CrB-type YGe in Cmcm was studied in vdW-DF3-opt1, where its mean atomic volume equals 22.1 Å³/atom.
Within GGA-PBEsol, VPt3 in Pm-3m (-2% uniaxial strain along [111]) is found to have a DOS near E_F (about ±0.2 eV) of 1.056 states/eV per atom, a degree of spin polarisation around E_F of 73.61 %, a largest local magnetic moment (spin contribution) of 1.415 Bohr magnetons, a strain energy per atom of 7.411 meV atom⁻¹ and a σ (uniaxial, tension positive) of -8.321 GPa. In the lab, unstrained VPt3 (phase not stated) shows an ordered moment of 1 μB (for V, 1.7 K, atomically ordered).
beta-TaNO in P2_1/c, #14 (biaxial ε_∥ = -2%, (001) plane) was studied in GGA-PBEsol, where its lowest q = 0 optical phonon frequency ν_opt (minus sign if imaginary) equals 135.4 1/cm, its average high-frequency dielectric constant equals 8.964 and its directionally averaged long-wavelength refractive index equals 2.994.
Within evGW0@r2SCAN, Sc2InYN4 in C2/m is found to have a calculated smallest direct gap of 2.192 eV.
Within HSEsol, TiCrSi3C5 in P3m1, #156 is found to have a lowest q = 0 optical phonon frequency ν_opt (minus sign if imaginary) of 86.97 1/cm.
Within r²SCAN, ScAu2Sn in P4/mmm, #123 is found to have a mean atomic volume of 19.6 Å³/atom.
Within GGA-PBEsol, Mg2Sc2Ni in I4/mmm (+2% biaxial strain in the (001) plane, other dimensions held) is found to have a calculated band gap E_g of 0.00 eV.
ScPdNi4 in F-43m, #216 was studied in SG4, where its DOS near E_F (about ±0.2 eV) equals 1.161 states/eV per atom, its G_Hill equals 89.04 GPa, its isotropic Young's modulus in the Voigt–Reuss–Hill (VRH) scheme equals 230.4 GPa, its C11 equals 293.9 GPa, its C12 equals 132.0 GPa and its C44 equals 94.85 GPa.
Tl2O2ClI in Pmm2, #25 (biaxial ε_∥ = +3.6%, (001) plane) was studied in LDA, where its DOS near E_F (about ±0.2 eV) equals 0.173 states/eV per atom.
Within GGA-PBEsol, NiPd4Al5 in P4/mmm, #123 is found to have a DOS near E_F (about ±0.2 eV) of 0.332 states/eV per atom, a G_Hill of 57.43 GPa, an isotropic Young's modulus in the Voigt–Reuss–Hill (VRH) scheme of 155.0 GPa, a C11 of 206.4 GPa, a C12 of 150.9 GPa and a C13 of 155.1 GPa.
Within r²SCAN, SrSnCl6 in Fm-3m, #225 (remark: doubtful) is found to have a hole effective mass (harmonic mean over directions) of 2.273 m_e.
CaZn2GaAl in C2, #5 was studied in r²SCAN, where its DOS near E_F (about ±0.4 eV) equals 0.325 states/eV per atom.
Within r²SCAN, RbNaAuAs in Ama2, #40 is found to have a static ε_r of 19.4.
Within r²SCAN, HfRu4VN6 in P3m1, #156 is found to have a mean atomic volume of 10.1 Å³/atom.
Within HISS+SOC, Mg2ZnGa5 in Cmmm is found to have a calculated band gap E_g of 0.00 eV.
TiSnS2Te2 in C2, #5 was studied in HSE, where its ρ equals 3.361 g/cc, its mean nearest-neighbor separation equals 2.415 Å, its lattice parameter a equals 9.107 Å, its lattice constant b equals 11.70 Å, its c lattice constant equals 6.578 Å and its β angle of the conventional unit cell equals 136.7 deg.
In2N in I4_1/amd, #141 was studied in r²SCAN, where its lowest q = 0 optical phonon frequency ν_opt (minus sign if imaginary) equals -137.4 1/cm.
Within LDA, B5P2AsSb2 in R3m, #160 is found to have a CBM effective mass of 0.35 m_e.
TaCr7 in I4/mmm, #139 was studied in GGA-PBEsol (remark: without LO-TO splitting), where its highest-frequency Γ mode without LO–TO splitting equals 332 1/cm.
Within HSE, Ag2CdSiSTe3 in Cm, #8 is found to have a mean atomic volume of 29.1 Å³/atom.
Pt6Ge2Si in P-62m was studied in r²SCAN, where its DOS near E_F (about ±0.2 eV) equals 0.202 states/eV per atom.
MgO2 in Pa-3 (+3% uniaxial strain along [001]) was studied in GGA-PBEsol (remark: without LO-TO splitting), where its highest-frequency Γ mode without LO–TO splitting equals 895 1/cm.
Ba2Bi2O2Te2S in C2/m, #12 was studied in HSE, where its calculated band gap E_g equals 1.78 eV.
MgGaTlSe2Te2 in C2, #5 (+4.5% shear, axes [001] and [010]) was studied in r²SCAN, where its lowest q = 0 optical phonon frequency ν_opt (minus sign if imaginary) equals 50.46 1/cm.
Within SevenNet-0+D3(BJ) (machine-learned potential), La2TiInO6 in R-3, #148 is found to have a lowest q = 0 optical phonon frequency ν_opt (minus sign if imaginary) of 26.59 1/cm.
Within SOGGA, HgZn3S2Se2 in Pm, #6 is found to have a bulk modulus K of 68 GPa.
Within N12, VCoAs in P4/nmm, #129 is found to have a formation energy from the elements of -0.40 eV per atom.
Within HSE, RbYIn2F6 in R3, #146 (1.5 GPa) is found to have a mean atomic volume of 20.2 Å³/atom.
Within vdW-DF, AuBi in Cmcm, #63 (remark: without LO-TO splitting) is found to have a highest-frequency Γ mode without LO–TO splitting of 138 1/cm.
Ti2PdNi3Al2 in P-4m2, #115 was studied in SCAN+rVV10, where its mean atomic volume equals 12.9 Å³/atom.
Within GGA-PBEsol, SrAgSi in P6_3/mmc, #194 is found to have a ρλ perpendicular to the c-axis of 10.09 10⁻¹⁶ Ω m², a (ρλ)_c of 54.07 10⁻¹⁶ Ω m², an isotropic Poisson ratio (VRH) of 0.303, a longitudinal wave velocity of the polycrystalline aggregate of 4.265 km s⁻¹, a S-wave velocity of the polycrystalline material of 2.269 km s⁻¹ and a Θ_D (elastic) of 260.0 K.
Within PET-OMAD-S+D3(BJ) (machine-learned potential), C2HgN2 in I-42d, #122 (1 GPa) is found to have a lowest q = 0 optical phonon frequency ν_opt (minus sign if imaginary) of 36.59 1/cm.